Calculated properties

* PbZn2F6 in P-31m: r²SCAN Pb 6s orbital occupancy per atom 1.9, VBM-referenced center of mass of the occupied Pb 6s partial DOS -4.52 eV, Pb 6p orbital occupancy per atom 0.6, VBM-referenced center of mass of the occupied Pb 6p partial DOS -3.59 eV, Zn 3d orbital occupancy per atom 10, VBM-referenced center of mass of the occupied Zn 3d partial DOS -3.43 eV